First-principles data

At the r²SCAN level, a Ti$_5$C$_4$N(001) slab (I4/m, tetragonal) shows a surface energy of 1.66 J/m2. According to r²SCAN+rVV10, the (001) surface plane of GeSe$_2$ (germanium diselenide) (Fdd2, orthorhombic) has a surface energy of 0.31 J/m2. According to r²SCAN, a SrCaOBrCl(211) slab (C2/m, monoclinic) has a surface energy of 0.41 J/m2. According to r²SCAN+rVV10, a Ba$_2$PdTiO$_6$(211) slab (Fm$\bar{3}$m, cubic) has a surface energy of 1.49 J/m2. At the r²SCAN level, a LaPd$_5$Hg$_2$(001) slab (I4/mmm, tetragonal) shows a surface energy of 0.99 J/m2. At the PBEsol level, a Sc$_2$Hf$_2$TaSi$_3$(001) slab (Cmcm, orthorhombic) shows a surface energy of 1.80 J/m2. At the optB86b-vdW level, a BiGe$_3$Te$_4$(30$\bar{1}$) slab (Pm, monoclinic) shows a surface energy of 0.40 J/m2. According to r²SCAN, the (110) surface plane of AgTaO$_3$ (silver tantalate) (C2/m, monoclinic) has a surface energy of 0.79 J/m2.